Calculations on Te on O's site in bixbyite In2O3 (Ia-3) (charge 0) with DFT-r2SCAN (remark: such values missed their lab check, which had only other elements) yield an initial-state In 3d BE shift vs. pristine bulk (one atom, 2.5 Å from defect center) of 0.51 eV, an initial-state In 3d core-level binding-energy shift relative to the perfect crystal, averaged over 2 atoms 2.6 Å from the defect center of 0.43 eV, an initial-state In 3d BE shift vs. pristine bulk (one atom, 2.7 Å from defect center) of 0.41 eV and an initial-state In 3d BE shift vs. pristine bulk (one atom, 3.5 Å from defect center) of 0.10 eV.